Compound & Space group & Theory & Result \\
\hline
B6Pu & Pm-3m, no. 221 & DFT-r2SCAN & solar absorption efficiency of a flat surface 59 %; LSPR quality factor −ε′/ε″ (λ = 555 nm) 0.00; optical reflectance for 555 nm light 31 %; luminous transmittance in daylight (10 nm film) 48 %; difference in reflectivity between polarization directions at a wavelength of 555 nm 4 points; plasma frequency anisotropy ωp,mid/ωp,max along the principal axes 1 \\
Mg6Si4Sr & R-3c, no. 167 & DFT-r2SCAN & solar absorption efficiency of a flat surface 41 %; LSPR quality factor −ε′/ε″ (λ = 350 nm) 0.65; optical reflectance for 350 nm light 64 %; luminous transmittance in daylight (10 nm film) 20 %; difference in reflectivity between polarization directions at a wavelength of 350 nm 6 points; plasma frequency anisotropy ωp,mid/ωp,max along the principal axes 1 \\
Cd3K2Tl & R-3m, no. 166 & DFT-r2SCAN & solar absorption efficiency of a flat surface 24 %; LSPR quality factor −ε′/ε″ (λ = 800 nm) 1.83; optical reflectance for 800 nm light 81 %; luminous transmittance in daylight (10 nm film) 42 %; difference in reflectivity between polarization directions at a wavelength of 800 nm 16 points; plasma frequency anisotropy ωp,mid/ωp,max along the principal axes 0.73 \\
MgAg6Sn & P-6m2 & DFT-r2SCAN & solar absorption efficiency of a flat surface 19 %; LSPR quality factor −ε′/ε″ (λ = 633 nm) 1.41; optical reflectance for 633 nm light 78 %; luminous transmittance in daylight (10 nm film) 32 %; difference in reflectivity between polarization directions at a wavelength of 633 nm 4 points; plasma frequency anisotropy ωp,mid/ωp,max along the principal axes 0.91 \\
Hg2Mg3 & P4/mbm, no. 127 & DFT-r2SCAN & solar absorption efficiency of a flat surface 17 %; LSPR quality factor −ε′/ε″ (λ = 633 nm) 1.16; optical reflectance for 633 nm light 79 %; luminous transmittance in daylight (10 nm film) 21 % \\
tI32-BaGe3 & - & DFT-r2SCAN & solar absorption efficiency of a flat surface 38 %; LSPR quality factor −ε′/ε″ (λ = 633 nm) 0.14; optical reflectance for 633 nm light 60 %; luminous transmittance in daylight (10 nm film) 29 %; difference in reflectivity between polarization directions at a wavelength of 633 nm 25 points; plasma frequency anisotropy ωp,mid/ωp,max along the principal axes 1 \\
Tc2WZr & Fm-3m, no. 225 & DFT-r2SCAN & solar absorption efficiency of a flat surface 39 %; LSPR quality factor −ε′/ε″ (λ = 633 nm) 0.00; optical reflectance for 633 nm light 65 %; luminous transmittance in daylight (10 nm film) 9 %; difference in reflectivity between polarization directions at a wavelength of 633 nm 0 points; mean interband contribution to Im ε between 800 and 2500 nm 39.0 \\
AgCd2Pd & Fm-3m, no. 225 & DFT-r2SCAN & solar absorption efficiency of a flat surface 17 %; LSPR quality factor −ε′/ε″ (λ = 633 nm) 10.11; optical reflectance for 633 nm light 95 %; luminous transmittance in daylight (10 nm film) 69 %; difference in reflectivity between polarization directions at a wavelength of 633 nm 0 points; plasma frequency anisotropy ωp,mid/ωp,max along the principal axes 1 \\